DFT results

Task: estimate the r²SCAN result for the pair of off-center substitutional Cl atoms on Ru sites in Ru (space group No. 194) (96-site supercell, Cl pair at 4.21 Å on lattice sites 4.27 Å apart, no neighbours of the host in common, 3 Ru neighbours per Cl).
Answer: Cl displacement from the ideal lattice site (smaller of 2 distinct values) 0.57 Å and distance of chlorine from its nominal lattice position (greatest of 2 distinct values) 0.63 Å

Task: estimate the r2SCAN+rVV10//rev-vdW-DF2 result for H2O2(a) → 2 OH(a) over Mo(110) (remark: the same calculation in rev-vdW-DF2 missed its lab check; no saddle, as the path falls straight to the products; a reactant or product has no intact minimum).
Answer: E_max(proposed path) − E(gas-phase reactant) -0.89 eV

Task: estimate the r2SCAN+rVV10 result for the band of the antisymmetric stretch of H bonded to B and Si (mixed with the symmetric stretch of H bonded to B and Si; one mode per cell) at the reacting site after the step B2H6(g) → BH3* + BH3(g) (at the two atoms of one dimer (bare Si and bare Si)) on otherwise H-passivated Si(001)-(2×1) surface (2.4 nm² surface cell) (remark: not checked against measurements; the product may have lower forms).
Answer: infrared intensity per cell for polarization perpendicular to the surface 1.6 km/mol

Task: estimate the DD-PBE0 on HSE06 geometries result for the Si-vacancy pair (SiY–VY) in cubic Y2O3 (space group No. 206) (charge -1, spin 1/2, on the Y site with 6 O at a mean 2.28 Å and the Y site with 6 O at a mean 2.28 Å, about C1 symmetry, nucleus: Y with 6 O at 2.24 to 2.35 Å, 5.32 Å from the atom with the most spin) (remark: this charge is never the stable one).
Answer: local spin population from Voronoi analysis 0.001 electrons

Q: What does optB88-vdW//rev-vdW-DF2 give for Al(C2H5)2Br/D0_23-ZrAl3(110) (Al-terminated) (remark: the same calculation in rev-vdW-DF2 missed its lab check on binding energies; some starts fell apart, so it may be short-lived)?
A: The ΔG_ads (harmonic approximation, 200 °C, 10 Pa) is -0.31 eV, the ΔG_ads (harmonic approximation, 300 °C, 10 Pa) is -0.03 eV and the ΔG_ads (harmonic approximation, 400 °C, 10 Pa) is 0.24 eV.

Task: estimate the r2SCAN with HSE06 band edges result for interstitial Pt (Pt_{i}) in rhombohedral TiBaO3 (remark: a lower state may be missing; such peaks were too low in GaN).
Answer: PL band maximum ħω_max for radiative capture of a CBM electron in charge state +3 2.17 eV

Task: estimate the r²SCAN result for an O atom (bonded to 1 In, 1 Ga and 2 Zn; 1.86 Å from the defect) at interstitial H (charge +1; as a hydroxyl; nearest metals In at 2.6 Å, In at 2.6 Å, In at 2.6 Å, Zn at 2.7 Å and Zn at 3.0 Å) in InGaZnO4 (amorphous, quench rate = 3 K/ps) (remark: such values missed their lab check; a learned potential made the glass).
Answer: nuclear quadrupole coupling constant C_Q of ¹⁷O 2.26 MHz and EFG asymmetry parameter η 0.89

Task: estimate the DD-PBE0 on HSE06 geometries result for Y on Al's site in wurtzite AlN (space group P63mc) (charge +1, spin 1/2, about Cs symmetry, nucleus: Al with 4 N at 1.85 to 1.91 Å, 1.91 Å from the atom with the most spin, mean of 2 alike) (remark: the isotropic part lacks core polarization).
Answer: ²⁷Al isotropic hyperfine coupling constant -26.3 MHz and ²⁷Al anisotropic hyperfine constant b (A∥ = a + 2b) 0.76 MHz